DFT results

compound	symmetry	method	computed direct band gap [eV]
C6H6S4	P21, no. 4	HSE06+D3	2.324